Simulation summary

Compound	System	Functional	Remark	Energy of the transition state less that on the clean surface, both relative to the gas [eV]
CH₃CH(CH₃)OH* dissociation to CH₃CH(CH₃)O* and H* on the Ir(111) surface with 1.9 preadsorbed EtCp ligands per nm²	lateral cell area: 1.61 nm²	optB88-vdW//rev-vdW-DF2	the same calculation in rev-vdW-DF2 missed its lab check on clean surfaces' barriers; it binds differently on the clean surface; the clean surface's cell may differ in width	-0.11
formation of CH₃* and SiH₃* from SiH₃CH₃* on the Si-terminated (110) face of Mo₃Si precoated with silicon at 8.9 at./nm²	lateral cell area: 1.35 nm²	r2SCAN+rVV10//rev-vdW-DF2	the same calculation in rev-vdW-DF2 missed its lab check on clean surfaces' barriers; the surface itself rearranges; it binds differently on the clean surface	1.58
reaction Al(CH3CH(CH2)CH3)3* → Al(CH3CH(CH2)CH3)2* + CH3CH(CH2)CH3* on Al-terminated RuAl(100) precovered with 6.2 CO per nm²	lateral cell area: 1.61 nm²	r2SCAN+rVV10//rev-vdW-DF2	the same calculation in rev-vdW-DF2 missed its lab check on clean surfaces' barriers; the barrier may be far too high, as the path may not begin at the reactant's lowest pose; the layer rearranges into a higher form than its reference, and a lower one may exist; the clean surface was searched harder than the layer; only an estimate, as no saddle converged; it binds differently on the clean surface	0.35
CoH(PF₃)₄* + H* → Co(PF₃)₄* + H₂* over the Co/Si-terminated (100) face of CoSi at an initial H coverage of 10.2 nm⁻²	lateral cell area: 1.56 nm²	RPBE//rev-vdW-DF2	the clean surface's cell may differ in width	0.65
reaction CH₃OH* → CH₃* + OH* on Ru(10-15) precovered with 1.8 (EtCp) per nm²	lateral cell area: 1.69 nm²	optB88-vdW//rev-vdW-DF2	the same calculation in rev-vdW-DF2 missed its lab check on clean surfaces' barriers; the clean surface was searched harder than the layer; only an estimate, as no saddle converged; the clean surface's cell may differ in width	-0.54
the reaction MoO2Br2* → MoOBr2* + O* on Si-terminated tetragonal MoSi2(112) precovered with 4.0 N(CH3)2 per nm²	1.24 nm² cell	RPBE//rev-vdW-DF2	the surface itself rearranges	1.52
the reaction CH3CH2OH* → CH3CH2O* + H* on Mo(110) precovered with 2.3 acac per nm²	1.75 nm² cell, acac: acetylacetonate	RPBE//rev-vdW-DF2	the layer has a lower arrangement that the search missed; the barrier may be too high, as the path starts above the reactants' lowest state; the clean surface's cell may differ in width	0.79
reaction Rh(MeCp)(chd)* → Rh(MeCp)* + chd* on Rh(211) precovered with 7.9 O per nm²	1.78 nm² cell, chd: 1,3-cyclohexadiene	optB88-vdW//rev-vdW-DF2	the same calculation in rev-vdW-DF2 missed its lab check on clean surfaces' barriers; the barrier may be too high, as the path starts above the reactants' lowest state; the surface itself rearranges; the layer rearranges into a higher form than its reference, and a lower one may exist; it binds differently on the clean surface; the clean surface's value is doubtful	2.57
Cl loss from Al(CH₃)₂Cl* to give Al(CH₃)₂* and Cl* on the Al-terminated (110) facet of Al₃Ti already carrying 15.0 F adatoms per nm²	lateral cell area: 1.4 nm²	optB88-vdW//rev-vdW-DF2	the same calculation in rev-vdW-DF2 missed its lab check on clean surfaces' barriers; the layer has a lower arrangement that the search missed; the surface itself rearranges; the layer rearranges into a higher form than its reference, and a lower one may exist; may include a further rebuilding of the surface; only an estimate, as no saddle converged; it binds differently on the clean surface; the clean surface's value is doubtful	-0.27
reaction WCl₆* + H* → WCl₅* + HCl* on Si-terminated tetragonal WSi₂(112) precovered with 7.2 H per nm²	lateral cell area: 1.24 nm²	RPBE//rev-vdW-DF2	the layer rearranges into a higher form than its reference, and a lower one may exist; the clean surface's value is doubtful	1.59
the reaction Ni(CH2CHCH2)(Cp)* → Ni(CH2CHCH2)* + (Cp)* on Ni-terminated δ-Ni2Si(100) (axes b < a < c) precovered with 22.9 Ni per nm²	1.05 nm² cell	rev-vdW-DF2	this method missed its lab check on clean surfaces' barriers; the program warned about an electronic state; it binds differently on the clean surface	-0.73
surface reaction SiH₃N(CH₃)₂(a) → N(CH₃)₂(a) + SiH₃(a) on Si-terminated TaSi₂(10-12) with Ta preadsorbed at 17.7 atoms nm⁻²	lateral cell area: 1.53 nm²	r2SCAN+rVV10//rev-vdW-DF2	the same calculation in rev-vdW-DF2 missed its lab check on clean surfaces' barriers; the layer has a lower arrangement that the search missed; the clean surface's value is doubtful; further bonds break past the saddle	-2.35
reaction CoCp(CO)2* → CoCp(CO)* + CO* on Si-terminated CoSi2(111) precovered with 6.1 I per nm²	lateral cell area: 1.49 nm²	rev-vdW-DF2	this method missed its lab check on clean surfaces' barriers; the layer rearranges into a higher form than its reference, and a lower one may exist; the search may have missed a lower arrangement of the layer; it binds differently on the clean surface	1.28
reaction TiCpCl3* + H* → TiCpCl2* + HCl* on Si-terminated C54-TiSi2(111) precovered with 13.9 H per nm²	lateral cell area: 1.36 nm²	RPBE//rev-vdW-DF2	the surface itself rearranges; may include a further rebuilding of the surface; the clean surface's value is doubtful; it binds differently on the clean surface	0.02
H loss from Nb(CH₃)₃Cl₂* to give Nb(CH₂)(CH₃)₂Cl₂* and H* on the Si-terminated (10-12) facet of NbSi₂ already carrying 7.8 Cl adatoms per nm²	lateral cell area: 1.53 nm²	optB88-vdW//rev-vdW-DF2	the same calculation in rev-vdW-DF2 missed its lab check on clean surfaces' barriers; the layer has a lower arrangement that the search missed; the surface itself rearranges; the layer rearranges into a higher form than its reference, and a lower one may exist; it binds differently on the clean surface	2.44
reaction Cu(Me-amd)* → Cu* + Me-amd* on Al-terminated θ-CuAl2(001) precovered with 6.8 CH3 per nm²	1.46 nm² cell, Me-amd: N,N'-dimethylacetamidinate	RPBE//rev-vdW-DF2	the saddle has no imaginary mode on a rigid slab; the surface itself rearranges; the layer rearranges into a higher form than its reference, and a lower one may exist; the clean surface was searched harder than the layer	2.10